Ta2ZrN3 (tantalum zirconium nitride) (Ima2, No. 46) was studied in PBEsol, where its elastic Debye temperature equals 554.8 K. Within HISS, WGeSi (I4mm, No. 107) is found to have an elastic Debye temperature of 582.6 K. Within SevenNet-l3i5 (machine-learned potential), YBO2S (Cmc2_1, No. 36) is found to have an elastic Debye temperature of 323.5 K. Within PBEsol, Ba2HgO2Br2 (C2/m, No. 12) is found to have an elastic Debye temperature of 179.4 K. LiRhTe2 (lithium rhodium telluride) (P-3m1, No. 164) was studied in PBEsol, where its elastic Debye temperature equals 257.5 K. HfRu2TiO8 (hafnium ruthenium titanium oxide) (Cmmm, No. 65) was studied in r2SCAN, where its elastic Debye temperature equals 544.3 K. Within r2SCAN, SiO2 (C2221) is found to have an elastic Debye temperature of 463.1 K. In experiments on SiO2 (amorphous, fused quartz), the Debye temperature is 496 K (from elastic constants, ultrasonic). Zr3Au6Fe2Co intermetallic (C2/m, No. 12) was studied in HSE06, where its elastic Debye temperature equals 292.5 K. RbInBr6 (rubidium indium bromide) (P1, No. 1) was studied in PBEsol, where its elastic Debye temperature equals 83.29 K. Within r2SCAN, RuRh3 intermetallic (Pmmm, No. 47) is found to have an elastic Debye temperature of 527.6 K. As measured, Rh0.75Ru0.25 (alloy, Fm-3m) has a Debye temperature of 396.9 K (calorimetric, from 1.4 to 4.2 K data, low-temperature specific heat). Within PBEsol, CaGaAlS4 (calcium gallium aluminum sulfide) (P4/nbm, No. 125) is found to have an elastic Debye temperature of 356.4 K. Within LDA, SrCaHgF6 (strontium calcium mercury fluoride) (Imm2, No. 44) is found to have an elastic Debye temperature of 335.1 K.